With LDA, we obtain for rhombohedral USn (R3̄m, #166) (uniaxially strained by +0.8% along [0001]) an electronic density of states near the Fermi level (within about 0.2 eV) of 2.437 states/eV per atom, a mean Fermi velocity ⟨vF⟩ of 2.334 10⁵ m/s, a spin polarization near the Fermi level of 38.23 %, a maximum site-projected spin moment of 1.592 Bohr magnetons, an energy relative to the unstrained structure of 0.841 meV atom⁻¹ and a stress along the uniaxial loading direction (positive for tension) of 1.524 GPa.
Calculations on tetragonal GdCoGe₃ (I4mm, #107) with PBEsol yield a cell parameter a of 4.218 Å, a lattice constant c of 9.700 Å, a density of 8.351 g/cm^3, an average nearest-neighbour interatomic distance of 2.421 Å and a shortest Co nearest-neighbor distance of 2.231 Å.
Calculations on monoclinic HfPtS₂Se₂ (Cm, #8) with r2SCAN+rVV10 yield a lowest ω_opt(Γ) (< 0 if imaginary) of 62.55 cm⁻¹.
Calculations on tetragonal CsK₂OCl (P4/mbm, #127) with PBEsol yield an electron band mass of 0.38 m₀.